ordered W0.5Mo0.5Ge0.25Si1.75 (P4mm) by HSEsol => volume 13 Å³/atom
CsSiTe3 (P-1) by PET-OMat-S+D3(BJ) (machine-learned potential) => volume 38 Å³/atom
Ga4PAs2Sb (P-42m) by r2SCAN => volume 24 Å³/atom
Ga2AlAsSb2 (I-4m2) by PBEsol => volume 21 Å³/atom
Ga4P3As (P3m1) by PBEsol+D3(BJ) => volume 21 Å³/atom
ordered ZnS0.75Se0.25 (P-4m2), at p = 4 GPa by HSE06 => volume 20 Å³/atom
potassium selenide (KSe8) (I4/mmm) by HISS => volume 36 Å³/atom
VTiGe4 (C2/m) by PBEsol => volume 15 Å³/atom